At the r2SCAN meta-GGA level, orthorhombic Ti3Ru2Al3 in Pmm2, #25 shows a N(E) within ~0.2 eV of EF of 0.606 states/eV per atom, a spin polarisation near the Fermi level of 2.20 % and a max. atomic spin moment ms of 0.806 μ_B.